Calculated properties

At the DFT-r2SCAN level, an O atom (bonded to 3 Ga; to 1 In and 3 Ga without the defect; 2.79 Å from the defect) at an O vacancy (charge +2; the missing O was bonded to 1 In, 1 Ga and 1 Zn; nearest metals Ga at 2.3 Å, In at 2.5 Å, Zn at 2.7 Å, Ga at 2.7 Å and Ga at 3.2 Å) in amorphous form of InGaZnO4 (remark: such values missed their lab check; a learned potential made the glass) shows a quadrupole coupling C_Q of ¹⁷O of 3.77 MHz and a field-gradient asymmetry η of 0.62.